Calculated properties

According to r2SCAN meta-GGA, Ba3SrAu4Sn2 (space group C2) has an energy of formation of -0.80 eV/atom. At the PET-OMat-S (machine-learned potential) level, P substituting for Se in CaLaSe2 (space group I41/amd) (1 in 16) shows a substitution energy of 0.57 eV. According to HSE06 hybrid DFT, an Y_W[0] center in NaYCoWO6 (space group P21, #4) (relative to the pure elements, supercell of 40 atoms) (remark: doubtful: it includes the strain energy of another functional's geometry) has a defect formation energy of 0.92 eV. At the PET-OMat-S (machine-learned potential) level, the (110) Y3ScAl4 surface (space group P4/mmm, #123) (9.9 Å thick layer) shows a surface energy of 1.08 J/m2. At the HSE06 hybrid DFT level, C substituting for N (site 1 of 4) in Ba2TaN3 (space group C2/c) (1 in 12) shows a lattice constant a of 6.230 Å, a lattice constant b of 11.83 Å, a lattice constant c of 13.35 Å, a mean distance from the doped site to its 2 nearest neighbours of 2.067 Å and a change in volume per atom of 1.386 %. At the rMS-RPBEl level, a Bi_Te center (next to 3 Hg and 1 Zn) in MgHg2ZnTe4 (space group R3m, #160) (substitution level 1/16) (remark: doubtful: the moment doesn't fit the electron count, so bands are partly filled on this k-mesh) shows a net spin moment of the cell of 0.556 μB and a largest spin moment on one atom of 0.097 μB. According to DFT-LDA, a nanosheet of ZrNiBi (space group Cmcm, #63) (1-layer-thick film) has a work function of 4.47 eV. At the r2SCAN meta-GGA level, a Fe_Co center (next to 9 Co and 3 Ru) in Ru2Co5Ni3 (space group P3m1, #156) (20% Fe doping) shows a density of states within about 0.4 eV of the Fermi level of 0.977 states/eV per atom, a spin polarisation near the Fermi level of -37.80 % and a largest spin moment on one atom of 2.763 μB. At the r2SCAN+rVV10 level, the (11-20) PtNi3Cu2Al4 surface (space group P3m1, #156) (4.0 Å thick layer) shows a surface energy of 1.84 J/m2. According to MACE-MPA-0 (machine-learned potential), CaZrSi2O7 (space group C2, #5) has a shear modulus (Hill average) of 59.57 GPa, a Young's modulus (Hill average) of 155.0 GPa, a Poisson's ratio (Hill average) of 0.301, a longitudinal speed of sound in a polycrystal of 7.727 km/s, a transverse speed of sound in a polycrystal of 4.121 km/s and an elastic Debye temperature of 584.6 K. At the HSE06 hybrid DFT level, the (010) Nb3As2P surface (space group Imm2, #44) (5.1 Å thick layer) shows a calculated band gap of 0.00 eV. According to PET-OMat-S (machine-learned potential), the (110) surface of Fe7Ga3 (space group C2/m) (10.5 Å film) has a surface energy of 2.05 J/m2. According to PET-OMAD-S (machine-learned potential), Hg2Mg3ZnSSe5 (space group Cm, #8) has a shear modulus (Hill average) of 14.59 GPa, a Young's modulus (Hill average) of 39.90 GPa, a highest zone-centre vibration of the computed cell of 340.7 cm⁻¹, an energy of mixing from Hg2Zn4SSe5 and Hg2Mg4SSe5 in the Cm structure of 3.789 meV/atom, a Poisson's ratio (Hill average) of 0.368 and a longitudinal speed of sound in a polycrystal of 3.662 km/s. At the DFT (PBEsol) level, a (11-20)-oriented film of BaLa3 (around 11 angstroms thick, outermost barium swapped out for strontium) shows a calculated band gap of 0.00 eV. At the HSE06 hybrid DFT level, a P_C center in Si4CGe3 (space group I-42m, #121) (substitution level 1/8) (remark: doubtful: it includes the strain energy of another functional's geometry) shows a substitution energy of -0.21 eV. According to TM, a Br_Te center (site 6 of 7) in Mo3VSeTe7 (space group P3m1, #156) (substitution level 1/21) has a net spin moment of the cell of 1.962 μB and a largest spin moment on one atom of 0.682 μB.